Task: estimate the PET-OMat-S (machine-learned potential) result for HfTiB2 in #11.
Answer: bulk modulus B0 185 GPa